compound; system; method; remark; log10(k_des/s⁻¹) at 200 °C; log10(k_des/s⁻¹) at 300 °C; log10(k_des/s⁻¹) at 400 °C
Hacac adsorbed on Ni/Si-terminated NiSi(010) (axes b < a < c); Hacac: acetylacetone (enol); detailed balance with unit sticking on optB88-vdW//rev-vdW-DF2; the same calculation in rev-vdW-DF2 missed its lab check on binding energies; -3.8; 0.3; 3.2